DFT results

With PET-MAD-S 1.6 (machine-learned potential), we obtain for Mg5Cd3S8 (space group P-42m) a formation energy per atom of -1.36 eV/atom. Calculations on ordered Sn0.5Si0.5Se2 (space group #216) with PBE yield a formation energy per atom of 0.23 eV/atom.